Computed values

Calculations on a C atom (in C2F3O2; bonded to 2 O and C) of reacted CF3COOH (split into C2F3O2 (on Al) and H (on O)) on pristine α-Al$_2$O$_3$(0001) (areal coverage of 0.73 per square nanometer) with r²SCAN+rVV10 (remark: other products may be lower) yield a minimum C–O bond length of 1.22 Å, a maximum C–O bond length of 1.28 Å, an interatomic distance between bonded C atoms of 1.56 Å and a height relative to the topmost heavy atom of the surface before adsorption of 2.4 Å.

With r²SCAN+rVV10, we obtain for a C atom (bonded to 2 O, and to Co of the surface) of intact adsorbed CO2 on bare CoSi2(111), ending in a Si-Co-Si trilayer (coverage 0.91 per nm²) a minimum C–O bond length of 1.30 Å, a maximum C–O bond length of 1.31 Å, a C–Co bond length to the surface of 1.85 Å and a height relative to the topmost heavy atom of the surface before adsorption of 1.1 Å.

With r²SCAN+rVV10, we obtain for a C atom (bonded to 2 O and C, and to Mo of the surface) of intact adsorbed acetic acid on adsorbate-free Mo (110) facet (areal coverage of 0.89 per square nanometer) a minimum C–O bond length of 1.43 Å, a maximum C–O bond length of 1.45 Å, an interatomic distance between bonded C atoms of 1.50 Å, a C–Mo bond length to the surface of 2.16 Å and a height relative to the topmost heavy atom of the surface before adsorption of 2.1 Å.

Calculations on a C atom (bonded to 2 O, and to O of the surface) of intact adsorbed CO2 on amorphous InGaZnO$_4$ with a surface OH density of 6.9 nm⁻² (areal coverage of 0.86 per square nanometer) with r²SCAN+rVV10 (remark: one small patch, and a learned potential made the glass; the surface is metastable, as it has a lower form; at best metastable, as a reacted form is lower; a bond of the surface opens) yield a minimum C–O bond length of 1.22 Å, a maximum C–O bond length of 1.30 Å, a C–O bond length to the surface of 1.38 Å and a height relative to the topmost heavy atom of the surface before adsorption of 0.6 Å.

With r²SCAN+rVV10, we obtain for a C atom (in C5H10O2; bonded to 2 O and C, and to C of the surface) of reacted tBuCOOH (turned into C6H13O2 (with CH3 from the slab, on Si)) on amorphous SiO$_2$ surface with Si-CH$_3$ species at an areal density of 4.1 nm⁻² (areal coverage of 0.69 per square nanometer) (remark: one small patch, and a learned potential made the glass; other products may be lower) a minimum C–O bond length of 1.41 Å, a maximum C–O bond length of 1.43 Å, an interatomic distance between bonded C atoms of 1.55 Å, a length of the C–C bond to the surface of 1.51 Å and a height relative to the topmost heavy atom of the surface before adsorption of -0.4 Å.

With r²SCAN+rVV10, we obtain for a C atom (in CO2; bonded to 2 O, and to C of the surface) of reacted CO2 (turned into C2H3O2 (with CH3 from the slab, on Si)) on fully CH$_3$-functionalized Si(111), one CH$_3$ per top-layer atom (areal coverage of 0.87 per square nanometer) (remark: other products may be lower) a minimum C–O bond length of 1.21 Å, a maximum C–O bond length of 1.33 Å, a length of the C–C bond to the surface of 1.50 Å and a height relative to the topmost heavy atom of the surface before adsorption of 0.8 Å.

With r²SCAN+rVV10, we obtain for a C atom (in CHO2; bonded to 2 O, and to Rh of the surface) of reacted HCOOH (split into CHO2 (on Rh) and H (on Rh)) on bare Rh(111) (coverage 1.01 per nm²) (remark: other products may be lower) a minimum C–O bond length of 1.25 Å, a maximum C–O bond length of 1.33 Å, a C–Rh bond length to the surface of 1.97 Å and a height relative to the topmost heavy atom of the surface before adsorption of 1.9 Å.

With r²SCAN+rVV10, we obtain for a C atom (in C2H3O2; bonded to 2 O and C) of reacted acetic acid (split into C2H3O2 (on Zr) and H (on O)) on hydroxylated monoclinic ZrO2(-111), with 4.5 bridging OH per nm² (coverage 0.75 per nm²) (remark: other products may be lower) a minimum C–O bond length of 1.25 Å, a maximum C–O bond length of 1.28 Å, an interatomic distance between bonded C atoms of 1.51 Å and a height relative to the topmost heavy atom of the surface before adsorption of 1.1 Å.

With r²SCAN+rVV10, we obtain for a C atom (bonded to 2 O and C) of gaseous pivalic acid (tBuCOOH) (free gas-phase molecule) a minimum C–O bond length of 1.20 Å, a maximum C–O bond length of 1.36 Å and an interatomic distance between bonded C atoms of 1.52 Å.

Calculations on a C atom (bonded to 2 O, and to Ru of the surface) of intact adsorbed CO2 on bare RuAl(110) (coverage 1.00 per nm²) with r²SCAN+rVV10 yield a minimum C–O bond length of 1.23 Å, a maximum C–O bond length of 1.24 Å, a C–Ru bond length to the surface of 2.03 Å and a height relative to the topmost heavy atom of the surface before adsorption of 1.9 Å.

With r²SCAN+rVV10, we obtain for a C atom (in C2H3O2; bonded to 2 O and C) of reacted acetic acid (split into C2H3O2 (on Hf) and H (on O)) on surface-hydroxylated m-HfO$_2$(001) (7.6 OH_br/nm²) (areal coverage of 0.95 per square nanometer) (remark: other products may be lower) a minimum C–O bond length of 1.25 Å, a maximum C–O bond length of 1.28 Å, an interatomic distance between bonded C atoms of 1.50 Å and a height relative to the topmost heavy atom of the surface before adsorption of 1.8 Å.

Calculations on a C atom (bonded to 2 O and C, and to N of the surface) of intact adsorbed acetic acid on bare cubic TaN(100), distorted (coverage 0.65 per nm²) with r²SCAN+rVV10 (remark: the thin slab distorts; the surface is metastable, as it has a lower form; at best metastable, as a reacted form is lower) yield a minimum C–O bond length of 1.34 Å, a maximum C–O bond length of 1.56 Å, an interatomic distance between bonded C atoms of 1.50 Å, a C–N bond length to the surface of 1.47 Å and a height relative to the topmost heavy atom of the surface before adsorption of 1.6 Å.

Calculations on a C atom (bonded to 2 O and C, and to Si of the surface) of intact adsorbed EtCOOH on clean NiSi(010) (Pnma setting, b the shortest axis) (areal coverage of 0.89 per square nanometer) with r²SCAN+rVV10 (remark: the thin slab distorts; the surface is metastable, as it has a lower form; at best metastable, as a reacted form is lower; a bond of the surface opens) yield a minimum C–O bond length of 1.39 Å, a maximum C–O bond length of 1.48 Å, an interatomic distance between bonded C atoms of 1.52 Å, a C–Si bond length to the surface of 2.01 Å and a height relative to the topmost heavy atom of the surface before adsorption of 1.7 Å.

Calculations on a C atom (bonded to 2 O and C, and to N of the surface) of intact adsorbed acetic acid on bare (0001) face of beta-Si$_3$N$_4$ (areal coverage of 0.67 per square nanometer) with r²SCAN+rVV10 (remark: the surface is metastable, as it has a lower form; at best metastable, as a reacted form is lower) yield a minimum C–O bond length of 1.38 Å, a maximum C–O bond length of 1.39 Å, an interatomic distance between bonded C atoms of 1.52 Å, a C–N bond length to the surface of 1.52 Å and a height relative to the topmost heavy atom of the surface before adsorption of 1.1 Å.